Simulation summary

PBEsol0 gives BeCdSeTe (Pmm2) (+1% uniaxial strain along [001]) a theoretical electronic band gap of 2.37 eV.

AM05 gives TiPt2Al (Fm-3m) (on the lattice of TiCu2Al) a theoretical electronic band gap of 0.00 eV.

HSE12+SOC gives LaHfNbO6 (No. 163) ((0001) plane strained biaxially by -0.5%) a theoretical electronic band gap of 5.89 eV.

QSGW gives alpha-AgGaO2 (No. 166) (uniaxial [11-20] strain of -1%) a theoretical electronic band gap of 2.84 eV. Measurements on unstrained AgGaO2 (α, delafossite, R-3m) find a band gap of 2.38 eV.

r2SCAN meta-GGA gives SrIn5 (No. 216) a theoretical electronic band gap of 0.00 eV.

MS-B86bl predicts that Ru2CuAl (No. 99) (in the Ag2CuAl lattice) has a theoretical electronic band gap of 0.00 eV.

DFT-LDA gives Ba2Zn2Al (Immm) (on the lattice of Sr2Zn2Al) a theoretical electronic band gap of 0.00 eV.

GAM gives In2Ga2AlAs2Sb3 (Cm) a theoretical electronic band gap of 0.00 eV.

PBEsol+U gives ThSi2-type YSi2 (No. 141) a theoretical electronic band gap of 0.00 eV. When YSi2 (phase not stated) is measured, the band gap is 0 eV (metallic, no gap).

r2SCAN meta-GGA predicts that InGa2As3 (Imm2) has a theoretical electronic band gap of 0.52 eV.

BEEF-vdW predicts that Sr2AgGa (Amm2) (remark: doubtful: it relaxed to a cell whose proportions differ from the given one's by over 8%) has a theoretical electronic band gap of 0.00 eV.

HISS predicts that CsRb2NbSe3Te (No. 8) (uniaxial [010] strain of +1%) has a theoretical electronic band gap of 2.93 eV.

HISS predicts that W2RuPt (No. 65) has a theoretical electronic band gap of 0.00 eV.

GW (G0W0@HSE06) gives Ba6SSe3Te2 (No. 12) a theoretical electronic band gap of 2.95 eV.

B3PW91 gives Y2O2Te (I4/mmm) (-1.6% biaxial strain in the (110) plane) a theoretical electronic band gap of 2.19 eV.

GW (G0W0@HSE06) predicts that In4Ga2P3As3 (No. 156) (pressurized to 4 GPa) has a theoretical electronic band gap of 1.27 eV.

HSE06 hybrid DFT predicts that ScZnAsO (No. 166) has a theoretical electronic band gap of 1.01 eV.

rev-vdW-DF2 gives Cu3Au-type NbIr3 (uniaxial [110] strain of +3%) a theoretical electronic band gap of 0.00 eV.

r²SCAN+D3(BJ) predicts that SrAg4P2 (No. 166) has a theoretical electronic band gap of 0.00 eV.

HSE06 hybrid DFT predicts that Rb3AuBr2 (Immm) has a theoretical electronic band gap of 3.79 eV.

MS1 gives CaCu (No. 166) a theoretical electronic band gap of 0.00 eV.

r²SCAN+SOC gives NbMo5PtIr (Pmm2) a theoretical electronic band gap of 0.00 eV.

r2SCAN meta-GGA gives tetragonal BaO2 (No. 139) (uniaxial ε_[001] = +1.5%, ε⊥ = 0) a theoretical electronic band gap of 2.74 eV.

WC gives B3As2Sb (I-4m2) (+4.5% shear strain between [001] and [110]) a theoretical electronic band gap of 0.52 eV.